Calculated properties

We ran PET-MAD-S 1.6+D3(BJ) (machine-learned potential) on Al$_{3}$BN$_{4}$ in No. 8 (remark: doubtful: the cell and its end members may not have kept one structure) and found that its energy of mixing from BN and AlN in the P63mc structure is 242.5 meV/atom.